Simulation summary

r2SCAN predicts that interstitial Cu in InAlP2 (P-4m2) has a Bader charge of the Cu atom in charge state +1 of 0.29 e.
LDA predicts that zinc blende GaN co-doped with 25% Mg and 25% Ge on the cation sites (0 GPa, Ga24Mg12Ge12N48 quasirandom supercell, single configuration) (remark: not checked against measurements) has a total energy relative to the wurtzite structure of 21.3 meV per formula unit.
HISS gives Al_C–v_C in C (Fd-3m) (N↑ − N↓ equivalent to 1 μB at q = 0 and 2 μB at q = -1) (remark: this method missed its lab check) a trap level Et − Ev (0/−) of 1.60 eV and a trap depth Ec − Et (0/−) of 4.42 eV.
PBEsol (partly with r2SCAN force constants) + T-matrix and Boltzmann transport predicts that La_Zn in zinc indium gallium oxide ZnInGaO4 (R3m) (ordered cell, q = +1, no phonon-electron scattering, n_def = 1e20 cm⁻³, isotropic average) (remark: the same calculation in r2SCAN missed its lab check on dopants that give free carriers; the defect's scattering is probably a little low; the real, disordered material conducts heat much less well; probably a little high, from the phonon mesh) has a 300 K thermal resistivity rise due to defects of 31 m K/kW.
RPBE//r2SCAN+rVV10 gives the etch step (*Si)GeCl3 + H(g) → *Si• + GeHCl3(g) (H• breaking the last Ge-Si back bond, from the Ge side; once the site has reacted with 2 Cl2) on Si0.5Ge0.5(100) (2×1) reconstruction with one Cl on each atom of the dimers (initial Ge site coordination: 3 Cl at 2.17/2.17/2.17 Å + 1 Si at 2.52 Å, A_cell = 1.22 nm²) (remark: not checked against measurements; includes the strain of a crowded layer; one random arrangement of the alloy) an adsorption energy before reaction (negative if bound) of 0.07 eV and an overall reaction energy at the most favorable site found, separated reactants to separated products of -4.64 eV.
HSE06-D3(BJ)//r2SCAN+rVV10 gives the reaction O-Ru(C5H5)* + H2O → O-Ru(OH)* + CpH (co-reactant's ligand exchange; following O-H* + RuCp2 → O-Ru(C5H5)* + CpH; the grafted Ru is bonded to one O and one OH of the surface) on α-cristobalite SiO2(101) terminated by 4.9 non-geminal single silanol groups per nm² (1.63 nm² supercell) (remark: r2SCAN+rVV10 missed its lab check on barriers; a lower path may exist; a spin crossing wasn't calculated; the product has a lower form) a backward barrier from an intermediate of 0.49 eV.
HSE06 predicts that Nb_Zr–O_i in monoclinic ZrO2 (P2_1/c) (charge 0, spin 1/2, about C1 symmetry, nucleus: O with 1 O at 2.03 Å and 3 Zr at 2.10 to 2.21 Å, 2.03 Å from the atom with the most spin) (remark: this charge is never the stable one) has an isotropic hyperfine interaction with the oxygen-17 nucleus of -52.1 MHz, an anisotropic ¹⁷O hyperfine coupling constant b (A∥ = a + 2b) of -67.3 MHz, a ¹⁷O nuclear quadrupole coupling e²Qq/h of -4.31 MHz, an asymmetry of the EFG tensor of 0.32, a net spin within the atom's Voronoi cell of 0.400 electrons and a spin-up minus spin-down s occupation in the atom's PAW sphere of 0.009 electrons.
r2SCAN+rVV10 gives a single W adatom on Mo(110) under 3% of biaxial compression a nearest Mo neighbor distance at the minimum-energy binding site of 2.41 angstrom, a height above the topmost atom of the clean surface at the most stable adsorption site of 1.86 angstrom, a Bader charge q in the most favorable site of -0.17 e and an absolute value of the Hirshfeld-projected spin moment on the adatom, most stable site of 0.00 Bohr magnetons.
optB88-vdW//rev-vdW-DF2 predicts that adsorbed OH on the rhodium (211) surface already bearing 1.7 methylcyclopentadienyl groups per square nanometer (supercell area of 1.78 nm²) (remark: the same calculation in rev-vdW-DF2 missed its lab check on clean surfaces; the layer has a lower arrangement that the search missed; the clean surface's cell may differ in width) has an adsorption energy difference from the bare surface (positive if weaker) of -0.05 eV.
HSE06//r2SCAN+rVV10 predicts that the removal of one surface atom as GeO(g) on Ge(111), with one H on each top Ge atom, after adsorbing 21.7 O per nm² (1.25 nm² cell) (remark: not checked against measurements; a rebuilt layer, which a real surface needn't reach; an upper bound) has an E_rem, lowest value among the sites found, any ligands sourced from the surface of 4.05 eV.
r2SCAN+rVV10 predicts that wurtzite AlN with substitutional Mg on 18.8% of cations, charge-compensated by N vacancies on 6.25% of the N sublattice (0 GPa, one Al39Mg9N45 quasirandom supercell, spatially uniform +P to −P switching through P6_3/mmc) (remark: not checked against measurements) has a polarization reversal barrier of 97.7 meV per formula unit and a relative energy of the reversed state (initial state = 0, dopants not redistributed) of 10.6 meV per formula unit.
rev-vdW-DF2 gives an ordered monolayer of the amine C6H7N (R-NH2 → RNH2*, R = phenyl) on bare β-Ga2O3(010) (2.91 molecules per nm², 2 per cell) (remark: this kind of calculation missed its lab check; such tilts were far too large) an average angle between the molecular tails and the surface normal of 30.5 degrees.
HSE06 ΔSCF on r2SCAN geometries gives an O atom (neighbours Ga at 1.82 Å (which has 5 O), Ga at 1.89 Å (5 O), Ga at 1.92 Å (5 O)) in amorphous In-Ga-O with In:Ga = 1:5 (quenched sample no. 7, free of defects) (remark: not checked against measurements; a learned potential made the glass) a ΔBE(O 1s) relative to the O mean in the defect-free film of -0.41 eV.
HSE06 predicts that Zn on Al's site next to Zr on Al's site in wurtzite AlN (P63mc) (charge -1, spin 1/2, about Cs symmetry, nucleus: N with 3 Al at 1.84 to 1.87 Å and 1 Zr at 2.13 Å, 2.13 Å from the atom with the most spin, mean of 2 alike) has a smallest-magnitude principal value of the ¹⁴N hyperfine tensor of 2.15 MHz, a principal component of A(¹⁴N) with the second-largest magnitude of -2.59 MHz, a largest-magnitude principal component of the nitrogen-14 hyperfine interaction of -3.15 MHz and a core-polarization contribution to the ¹⁴N isotropic hyperfine coupling constant of -0.75 MHz.
DD-PBE0 on r2SCAN geometries predicts that a-SiO2 of ordinary density, built by bond switching, containing one interstitial Co atom (q = 0, ensemble mean over amorphous models, lowest-energy site in each) (remark: not checked against measurements; the glass is a bond-switching model; an electronic state is unsure) has a solution energy relative to a free cobalt atom of 0.48 eV.
HSE06 on r2SCAN geometries gives rutile GeO2 (P42/mnm) with F on 3.12% of the O sites (2.2×10²¹ cm⁻³) (periodic array of neutral dopants, at the undoped r2SCAN lattice, no spin-orbit coupling) (remark: not checked against measurements) a height of the Fermi level above the conduction band bottom for rigid-band doping of the pure crystal to the same free-electron density of 1.595 eV and a rigid-band density of states at the Fermi level of the undoped host at the same electron concentration of 2.9e+21 per eV per cm³.
harmonic transition-state theory on optB88-vdW//rev-vdW-DF2 gives the reaction CH3CH(CH2)CH3* → CH3C(CH2)CH3* + H* on Al-terminated θ-CuAl2(001) precovered with 2.7 (Cp) per nm² (1.83 nm² cell) (remark: the same calculation in rev-vdW-DF2 missed its lab check on clean surfaces' barriers; the layer rearranges into a higher form than its reference, and a lower one may exist) a log10(kf/s⁻¹) at 200 °C of 1.4, a log10(kf/s⁻¹) at 300 °C of 3.5, a log10(kf/s⁻¹) at 400 °C of 4.9 and a lg(k_rev/s⁻¹) at 300 °C, site-normalised, unit coverages of 0.0.
PBEsol on HSE06 geometries predicts that Ba_Hf–F_i in baddeleyite-type HfO2 (charge 0, spin 1/2, about C1 symmetry, nucleus: Hf with 7 O at 2.05 to 2.26 Å, 2.23 Å from the atom with the most spin) (remark: a lower, rearranged state exists) has a net spin within the atom's Voronoi cell of -0.006 electrons.
rev-vdW-DF2 gives CH3NCH2 adsorbed on Al-terminated NiAl(100) a smallest bond length between C of the adsorbate and Al of the surface of 2.07 angstrom, a smallest bond length between N of the adsorbate and Al of the surface of 1.97 angstrom, a r_max(C–H), adsorbate-internal bonds of 1.11 angstrom and a r_max(C–N), adsorbate-internal bonds of 1.51 angstrom.
r2SCAN predicts that a Ga atom (bonded to 4 O; 3.50 Å from the defect) (the higher in shift of 2 such) at an O vacancy holding two H (charge +2; as one H on metal and a hydroxyl; the missing O was bonded to 2 In and 1 Ga; nearest metals Ga at 1.9 Å, In at 2.7 Å, Ga at 3.0 Å, Ga at 3.2 Å and In at 3.4 Å) in amorphous In-Ga-O with In:Ga = 1:2 (remark: not checked against measurements; a learned potential made the glass; without the cell's charged background, about 0.2 eV higher per unit of positive charge; with the core hole its sign may differ) has a Ga 1s BE shift (initial state only) vs. mean Ga BE of the defect-free film of 0.18 eV and a defect-induced initial-state shift in the Ga 1s binding energy of the same atom of -0.06 eV.
PBE0-D3(BJ)/SMD//B3LYP-D4 predicts that aqueous HF attack breaking the Si-O bond at Si(CH3)2-O in the low-κ organosilicate ring model Si(CH3)2O(SiH2O)3 (with 3 extra explicit water molecules and 1 M etchant, via an associative route) (remark: this method missed its lab check; in ωB97M-V/SMD it lies below a neighboring minimum, so is no barrier from that side) has a ΔG(separated reactants → TS1) for Si-F formation with 2 H transfers at 25 °C of 96.2 kJ/mol and a ΔG(TS2, Si–O cleavage + 2 H transfers) vs. separated reactants at 25 °C of 90.0 kJ/mol.
HSE06 on r2SCAN geometries predicts that an O atom (bonded to 1 In and 2 Ga; 3.28 Å from the defect) at an O vacancy with one H 2.1 Å away (charge -1; as H on metal; the missing O was bonded to 1 In and 2 Ga; the metals nearest to the vacant site are Ga at 1.6 Å, Ga at 1.6 Å, In at 2.3 Å, Ga at 3.5 Å and Ga at 3.8 Å) in amorphous indium gallium zinc oxide with an atomic ratio of In:Ga:Zn = 2:3:1 (remark: such values missed their lab check; a learned potential made the glass; metals trap two of the electrons, and in HSE06 such forms are almost never as stable as charge +1) has a C_Q (e²qQ/h) of ¹⁷O of 3.00 MHz.
r2SCAN gives zinc blende ZnS with Cd on 4.17% of the cation sites (stress-free, one quasi-random Zn46Cd2S48 cell) (remark: not checked against measurements) a lattice constant a of 5.410 angstrom.
TASK on r2SCAN geometries gives 4H-SiC (P63mc) with S on 1.56% of the Si sites (7.6×10²⁰ cm⁻³) (periodic array of neutral dopants, site beside 4 C (hexagonal), at the undoped r2SCAN lattice, site symmetry m, no spin-orbit coupling) (remark: not checked against measurements; another form is close in energy, and other methods may prefer it; other states lie between the host-like edges) a calculated Eg(doped) − Eg(undoped), taken between host-like band edges of -0.025 eV.
DD-r2SCAN gives Zn_Hf in HfSiO4 (I4_1/amd) (M_tot = 0 μ_B at q = 0, M_tot = 1 μ_B at q = -1, metastable state at q = -1) (remark: a lower electronic state was found; one charge is never the lowest (negative U); such values missed their lab check) an Eem for electron capture at q = 0 (vertical, if radiative) of 1.53 eV and an E_abs for hole photoemission to the valence band from q = 0 (vertical) of 7.05 eV.
PBEsol on HSE06 geometries gives an O vacancy with added H and OH (charge 0; 0.2 Å into the amorphous SiO2 from the Si0.75Ge0.25/SiO2 interface at the channel's upper face; nearest its centre are O at 1.0 Å, H at 1.2 Å and Si at 1.5 Å) in a stack of HfO2/SiO2 on Si0.75Ge0.25(001) pseudomorphically strained to Si (remark: atoms' shifts narrowly missed their lab check; one small model of the interface; the alloy is an ordered stand-in) a defect-induced initial-state O 1s core-level shift for one atom 3.5 Å from the defect center of 0.16 eV, a defect-induced initial-state O 1s core-level shift for one atom 3.6 Å from the defect center of 0.02 eV, a defect-induced initial-state Si 2p core-level shift for one atom 3.9 Å from the defect center of 0.04 eV, a defect-induced initial-state Si 2p core-level shift for one atom 4.0 Å from the defect center of 0.03 eV, a defect-induced ΔEB(O 1s) (initial state, one atom 4.3 Å from the defect center, lower of 2 distinct values there) of 0.04 eV and a defect-induced O 1s core-level binding energy shift (initial-state approximation, single atom at 4.3 Å from the defect centre, higher-valued of 2 groups there) of 0.13 eV.
r2SCAN gives an O atom (bonded to 2 In and 2 Ga; to 1 In and 2 Ga without the defect; 2.55 Å from the defect) at an O vacancy holding two H (charge 0; as two H on metals; the missing O was bonded to 2 In and 2 Ga; nearest metals Ga at 2.0 Å, Ga at 2.0 Å, In at 2.6 Å, In at 2.6 Å and Ga at 3.5 Å) in amorphous In-Ga oxide (In:Ga = 2:1) (remark: such values missed their lab check; a learned potential made the glass) a C_Q (e²qQ/h) of ¹⁷O of 2.18 MHz and an asymmetry ηQ of the quadrupole coupling tensor of 0.85.
r2SCAN gives B_Ga–N_i in wurtzite GaN (charge -1, Cs symmetry, atom: the defect's B, with 4 N as neighbours) an ωE (stiffest axis, all other atoms clamped) of 941 1/cm, an Einstein-oscillator wavenumber ν̃_E for one atom vibrating along its second-stiffest axis in an otherwise rigid lattice of 633 1/cm and a lowest principal Einstein frequency of the atom with the rest of the lattice held fixed of 526 1/cm.
rev-vdW-DF2 predicts that gaseous InC7H17O2 in the saturated vapor over solid In2(mmp)2(Me)4 (molecular crystal, SG P21/c, 2 f.u./primitive cell) (remark: this method missed its lab check on differences between like compounds; melting and decomposition are ignored; this method overstates metal-organics' vapor pressures, on average over tenfold; this functional's sublimation energies depend on the pseudopotentials) has an equilibrium mole fraction at the temperature corresponding to a vapor pressure of 1 mmHg of 0.00012.
r2SCAN gives Rh migration by the vacancy mechanism in ZrC (Fm-3m) (on C's site, paired with a vacancy of C, rich limits set by the pure elements or spontaneous vacancies, ignoring other compounds) (remark: this method missed its lab check; diffusion in real samples may be far faster) an activation energy of diffusion with equilibrium vacancies, Zr-rich of 2.48 eV and an activation energy of diffusion with equilibrium vacancies, C-rich of 3.62 eV.
PBEsol ΔSCF on r2SCAN+rVV10 geometries gives a C atom (bonded to H and 2 C, and to Ni of the surface; one of 2 alike) of intact adsorbed aniline on bare NiSi(010), in the setting Pnma, whose b is the shortest axis (coverage 0.89 per nm²) (remark: not checked against measurements; the thin slab distorts; the surface is metastable, as it has a lower form) a core-level C 1s binding-energy shift (relative to C bonded to H and 2 C in gaseous aniline, a mean over 2 such atoms, after adding the adsorbate-free surface's work function) of -0.68 eV.
r2SCAN gives a free-standing 0.47 nm diameter [100] nanowire of Cu3Al (Pmmn) (with the a axis shorter than b, 6 atoms per repeat, as Al2Cu4) a broken-bond fraction of the ideal bulk-truncated structure (bulk bonds ≤ 3.08 Å) of 50 % and a fraction of atoms with CN < CN_bulk in the ideal bulk-truncated structure of 100 %.